non-crystalline O-Ga (40 at.% Ga, balance O), Cu dopant on a Ga site (Cu_Ga), arithmetic mean over sites by DFT-HSE06 (remark: this method failed its lab check; a learned potential made the glass) -> effective Hubbard U in charge state -1 2.63 eV
non-crystalline SiN (atomic ratio Si:N = 42.9:57.1), Ru dopant on a Si site (Ru_Si), arithmetic mean over sites by DFT-HSE06 (remark: this method failed its lab check in oxides; a learned potential made the glass) -> effective Hubbard U in charge state 0 1.19 eV, effective Hubbard U in charge state -1 0.93 eV